At the r2SCAN level, Ba<sub>3</sub>Ho<sub>4</sub>O<sub>9</sub> (R32, No. 155) (remark: 4f moments left out) shows a total magnetic moment per atom of 0.0 μB per atom.

At the HSE06 level, BaMoSiO6 (Fddd) shows a total magnetic moment per atom of 0.0 μB per atom.

According to r2SCAN, Rb<sub>4</sub>TlBi(IO<sub>3</sub>)<sub>10</sub> (C2, No. 5) has a total magnetic moment per atom of 0.0 μB per atom.

At the r2SCAN level, Au<sub>7</sub>Sn<sub>2</sub> (R-3m, No. 166) shows a total magnetic moment per atom of 0.0 μB per atom.

At the r²SCAN+rVV10 level, Na<sub>15</sub>Ba<sub>12</sub>PdAs<sub>16</sub> (Cm, No. 8) shows a total magnetic moment per atom of 0.0 μB per atom.

According to r2SCAN, NaBiS<sub>2</sub> (sodium bismuth sulfide) (I4<sub>1</sub>/amd, No. 141) has a total magnetic moment per atom of 0.0 μB per atom.

At the r²SCAN+rVV10 level, MnVTe3 (R-3) shows a total magnetic moment per atom of 1.2 μB per atom.

According to r²SCAN+rVV10, Fe<sub>3</sub>Co<sub>7</sub> (C2/m, No. 12) has a total magnetic moment per atom of 2.2 μB per atom.

According to r²SCAN+rVV10, LuSc2 (Cmcm) has a total magnetic moment per atom of 0.6 μB per atom.

At the r2SCAN level, Hf7OsO16 (Fm-3m) shows a total magnetic moment per atom of 0.0 μB per atom.

At the r²SCAN+D4 level, ZrBr (R-3m) shows a total magnetic moment per atom of 0.0 μB per atom.

According to HSE06, CdAs<sub>2</sub> (cadmium diarsenide) (I4<sub>1</sub>22, No. 98) has a total magnetic moment per atom of 0.0 μB per atom.

According to r2SCAN, Mg<sub>2</sub>CrRh<sub>5</sub>B<sub>2</sub> (P4/mbm, No. 127) has a total magnetic moment per atom of 0.0 μB per atom.

According to r²SCAN+rVV10, Bi<sub>3</sub>O<sub>2</sub>Se<sub>3</sub> (I4/mmm, No. 139) has a total magnetic moment per atom of 0.0 μB per atom.

According to r2SCAN, Ni<sub>2</sub>AlGe<sub>3</sub> (C222<sub>1</sub>, No. 20) has a total magnetic moment per atom of 0.0 μB per atom.

According to HSE06, BaCu<sub>2</sub>GeS<sub>4</sub> (P3<sub>1</sub>21, No. 152) has a total magnetic moment per atom of 0.0 μB per atom.